DFT results

formula, symmetry, system, theory, remark, electron affinity [eV]
(100)-oriented BaZnO2 surface, Pna21, d_slab = 12.6 Å, r2SCAN, -, 0.67
CuB2C8N8, -, "P_N center (site 1 of 3) in a sheet, site fraction 1/8", HSE12, doubtful, 3.36
(010)-oriented GaO surface, Immm, d_slab = 9.9 Å, SCAN+rVV10, -, 3.21
(001)-oriented CuGaOS surface, P21/c, d_slab = 8.8 Å, r2SCAN, -, 3.72
MgZnS2, Pmc21, "(010) surface, 6.8 Å film", r2SCAN, -, 2.91
AuPS2, -, sheet, r2SCAN, doubtful, 3.97
In4AlN2As3, R3m, "(11-20) surface, 3.9 Å film", HSE12, doubtful: this k-mesh is coarse for a metal, 3.17
(100)-oriented In4GaAs4Sb surface, Imm2, d_slab = 8.6 Å, r²SCAN+D3(BJ), -, 3.96